Simulation summary

Sc3Pt7Si4 (P-1), neutral Si on the Pt site (next to 4 Si), 28-atom supercell, referenced to the pure elements | HSE06 (remark: doubtful: it includes the strain energy of another functional's geometry) | formation energy 2.47 eV
Zn5Se3Te2 (R3m), neutral Se-on-Te antisite (site 1 of 2), 40-atom cell, from the pure elements | r²SCAN | formation energy -0.63 eV
InAl4N5 (Imm2), neutral Al self-interstitial, 50-atom supercell, referenced to the pure elements | r²SCAN | formation energy 5.40 eV
ScMnAsO (P4/nmm), neutral O vacancy, 32-atom cell, from the pure elements | r²SCAN | formation energy 5.58 eV
InAl5As6 (P1), neutral Al on the As site (site 3 of 3), 36-atom supercell, referenced to the pure elements | SevenNet-0 (machine-learned potential) | formation energy 2.00 eV
In4As3Sb (I-42m), neutral As vacancy (site 1 of 2), 32-atom supercell, referenced to the pure elements | MACE-MPA-0 (machine-learned potential) | formation energy 1.62 eV
B4PAs2Sb (R3m), neutral B on the Sb site, 32-atom supercell, referenced to the pure elements | MACE-MPA-0 (machine-learned potential) | formation energy 0.23 eV
InGa3Sb4 (R3m), neutral In-on-Ga antisite (site 6 of 6), 48-atom cell, from the pure elements | LDA (remark: doubtful: it includes the strain energy of another functional's geometry) | formation energy 0.00 eV